| Crystal | Case | Theory | Remark | Result |
|---|---|---|---|---|
| V_O–N complex near the a-Al2O3/a-InGaZn4O7 interface | at a depth of 0.2 Å in amorphous InGaZn4O7 from interface 2 | HISS | one site in one model; a lower structure may be missing; includes a wider rearrangement of the stack; not checked against measurements | ΔE_pass relative to N2 molecules, EF at mid-gap of a-InGaZn4O7 (negative = exothermic) 1.09 eV; reaction energy for passivating the defect with NH3 and liberating 3/2 H2, Fermi level at the middle of the amorphous InGaZn4O7 band gap (exothermic negative) 2.31 eV |
| V_O–N complex near the a-Al2O3/a-InGaZnO4 interface | at a depth of 2.0 Å in amorphous Al2O3 from interface 2 | HISS | one site in one model; a lower structure may be missing; its depth differs with its charge; not checked against measurements | ΔE_pass relative to N2 molecules, EF at mid-gap of a-InGaZnO4 (negative = exothermic) 3.82 eV; reaction energy for passivating the defect with NH3 and liberating 3/2 H2, Fermi level at the middle of the amorphous InGaZnO4 band gap (exothermic negative) 5.04 eV |
| V_O–N complex near the a-HfO2/a-InGa3Zn2O8 interface | at a depth of 0.1 Å in amorphous HfO2 from interface 2 | HSE06 hybrid DFT | one site in one model; the defect moves or rebonds away from this site; a lower structure may be missing; includes a wider rearrangement of the stack; its depth differs with its charge; not checked against measurements | ΔE_pass relative to N2 molecules, EF at mid-gap of a-InGa3Zn2O8 (negative = exothermic) 1.93 eV; reaction energy for passivating the defect with NH3 and liberating 3/2 H2, Fermi level at the middle of the amorphous InGa3Zn2O8 band gap (exothermic negative) 3.04 eV |
| oxygen vacancy with incorporated nitrogen near the interface of amorphous SiO2 on amorphous InGaZnO4, model 2 | at a depth of 6.6 Å in amorphous InGaZnO4 from interface 1 | HSE06 hybrid DFT | one site in one model; a nearby site is lower; a lower state of another sort isn't counted; a lower structure may be missing; includes a wider rearrangement of the stack; an unsure charge correction; not checked against measurements | ΔE_pass relative to N2 molecules, EF at mid-gap of a-InGaZnO4 (negative = exothermic) -0.34 eV; reaction energy for passivating the defect with NH3 and liberating 3/2 H2, Fermi level at the middle of the amorphous InGaZnO4 band gap (exothermic negative) 0.78 eV |
| V_O–N complex near the a-HfO2/a-In2O3 interface | at a depth of 1.0 Å in amorphous HfO2 from interface 1 | HSE06 hybrid DFT | one site in one model; a lower structure may be missing; includes a wider rearrangement of the stack; not checked against measurements | ΔE_pass relative to N2 molecules, EF at mid-gap of a-In2O3 (negative = exothermic) 0.71 eV; reaction energy for passivating the defect with NH3 and liberating 3/2 H2, Fermi level at the middle of the amorphous In2O3 band gap (exothermic negative) 1.82 eV |
| V_O–N complex near the a-HfO2/a-In3GaZn2O8 interface | at a depth of 0.0 Å in amorphous HfO2 from interface 2 | r2SCAN meta-GGA | one site in one model; includes a wider rearrangement of the stack; a lower structure may be missing; not checked against measurements | ΔE_pass relative to N2 molecules, EF at mid-gap of a-In3GaZn2O8 (negative = exothermic) 2.50 eV; reaction energy for passivating the defect with NH3 and liberating 3/2 H2, Fermi level at the middle of the amorphous In3GaZn2O8 band gap (exothermic negative) 3.49 eV |
| V_O–N complex near the a-HfO2/a-InGaZn4O7 interface | at a depth of 1.0 Å in amorphous HfO2 from interface 1 | HSE06 hybrid DFT | one site in one model; the defect moves or rebonds away from this site; a lower structure may be missing; a nearby site is lower; a lower state of another sort isn't counted; includes a wider rearrangement of the stack; not checked against measurements | ΔE_pass relative to N2 molecules, EF at mid-gap of a-InGaZn4O7 (negative = exothermic) 3.27 eV; reaction energy for passivating the defect with NH3 and liberating 3/2 H2, Fermi level at the middle of the amorphous InGaZn4O7 band gap (exothermic negative) 4.38 eV |
| regular Si-Si bond with added N near the interface of nitrided SiO2 on Si(001) | d_int = 1.2 Å (in Si, from interface #1) | HSE06 hybrid DFT | one site in one model; not checked against measurements | passivation energy relative to N2 molecules (negative if exothermic) with the Fermi level at Si midgap -0.17 eV; reaction energy for passivation by NH3 with release of 3/2 H2 (EF at Si mid-gap, negative = exothermic) 0.94 eV |
| an O vacancy with added N near the interface of amorphous HfO2 on monolayer WSe2 | 2.0 Å into the amorphous HfO2 from interface 1 | HISS | one site in one model; the defect moves or rebonds away from this site; includes a wider rearrangement of the stack; a lower structure may be missing; not checked against measurements | passivation reaction energy (negative if exothermic) exchanging atoms with N2 molecules (Fermi level at mid-gap of monolayer WSe2) -0.42 eV; passivation reaction energy (negative if exothermic) from NH3, releasing 3/2 H2 (Fermi level at mid-gap of monolayer WSe2) 0.80 eV |
| V_O–N complex near the a-Al2O3/a-InGa3Zn2O8 interface | at a depth of 1.1 Å in amorphous InGa3Zn2O8 from interface 1 | r2SCAN meta-GGA | one site in one model; a lower structure may be missing; includes a wider rearrangement of the stack; not checked against measurements | ΔE_pass relative to N2 molecules, EF at mid-gap of a-InGa3Zn2O8 (negative = exothermic) 2.20 eV; reaction energy for passivating the defect with NH3 and liberating 3/2 H2, Fermi level at the middle of the amorphous InGa3Zn2O8 band gap (exothermic negative) 3.19 eV |
| nitrogen-decorated oxygen vacancy close to the a-Al2O3/bixbyite-In2O3(001) interface | 0.0 Å deep in bixbyite-phase In2O3, relative to interface 1 | r2SCAN meta-GGA | one site in one model; not checked against measurements | energy of the passivation reaction (products minus reactants), with the atomic chemical potential set by N2 molecules and EF at the centre of the gap of bixbyite In2O3 1.73 eV; passivation reaction energy (negative if exothermic) from NH3, releasing 3/2 H2 (Fermi level at mid-gap of bixbyite In2O3) 2.72 eV |
| O vacancy with added N near the interface of orthorhombic Hf0.5Zr0.5O2(100) on amorphous SiO2 | 0.3 Å deep in the o-phase Hf0.5Zr0.5O2, relative to interface 1 | r2SCAN meta-GGA | one site in one model; not checked against measurements | passivation reaction energy (negative if exothermic) exchanging atoms with N2 molecules (Fermi level at mid-gap of orthorhombic Hf0.5Zr0.5O2) 0.35 eV; passivation reaction energy (negative if exothermic) from NH3, releasing 3/2 H2 (Fermi level at mid-gap of orthorhombic Hf0.5Zr0.5O2) 1.34 eV |